Calculated properties

HSEsol run on Nb₂CoSi₂ (space group #12), substitutional Al on the Co site, substituted fraction x = 1/6 finished: density of states within about 0.4 eV of the Fermi energy = 0.338 states/eV per atom
HISS run on W3ReSe4Te4 (space group Imm2) finished: density of states within about 0.4 eV of the Fermi energy = 0.168 states/eV per atom
GGA-PBEsol run on Ti₂Pd₉Ge (space group #123), substitutional Zn on the Pd site (site 3 of 4), substituted fraction x = 1/36 finished: density of states within about 0.4 eV of the Fermi energy = 0.487 states/eV per atom
HSE06 hybrid DFT run on Pb₃CdSn₃Te₇ (space group #1), neutral Sn vacancy defect (site 2 of 3), periodic cell with 28 atoms finished: computed maximum bandgap in the neighbourhood of the Fermi energy = 0.666 eV, computed gap between the highest occupied and lowest unoccupied levels = 0.000 eV
GGA-PBEsol run on AlB2-type MnB₂, substitutional Al on the Mn site, substituted fraction x = 1/8 (remark: not the ground state) finished: density of states within about 0.4 eV of the Fermi energy = 0.368 states/eV per atom, spin polarisation near the Fermi level = -1.66 %, net spin magnetic moment per cell = 12.44 Bohr magnetons, max. atomic spin moment ms = 2.326 Bohr magnetons
SevenNet-l3i5 (machine-learned potential) run on In (space group #139), As on a lattice site, substituted fraction x = 1/32 finished: substitutional energy = 0.2 eV
GGA-PBEsol run on VMn2As (space group Fm-3m), (110) surface, 4.0 Å film (remark: doubtful) finished: γ_surf = 2.1 J/m^2
SG4 run on Hg₂Mo₂Ni₃Ir (space group #107) finished: density of states within about 0.4 eV of the Fermi energy = 0.686 states/eV per atom, enthalpy of mixing ΔH_mix from the P4/mmm end members HgMoIr₂ and HgMoNi₂ = 2.703 meV atom⁻¹
GGA-PBEsol run on NaFeH₃ (space group #194) finished: C13 = 5.14 GPa, C33 = 227.9 GPa, C44 = 7.20 GPa, max. atomic spin moment ms = 1.577 Bohr magnetons, Poisson's ratio (Voigt–Reuss–Hill average) = 0.276
HSE06 hybrid DFT run on Nb₂Ru₃Al (101) surface (space group #123), 11.7 Å slab finished: WF = 3.4 eV
GGA-PBEsol run on IrP₂ (010) surface (space group #14), 11.6 Å slab (remark: doubtful: the gap is so narrow that the bands may be crossed or inverted) finished: computed direct band gap = 0.282 eV
GGA-PBEsol run on YCo₂Ga₂ (space group #139) (remark: without LO-TO splitting) finished: highest optical phonon frequency at Γ = 304 cm-1